DFT results

| Compound | Case | Theory | Remark | Bond length d(O-Ge) [Å] | O–Al bond length to the adsorbate [Å] |
|---|---|---|---|---|---|
| (OH + H)/Ge(100)-(2×1) (one pair per dimer, all OH on one side of the row) | surface O atom (bonded to Ge, and to Al of the adsorbate; 0.1 Å above the adsorbate-free surface's top heavy atom) beside the adsorbed product of the step O-H* + AlCl3 → O-AlCl2* + HCl, areal coverage of 0.78 per square nanometer | r2SCAN+rVV10 | the product may have lower forms | 1.76 | 1.72 |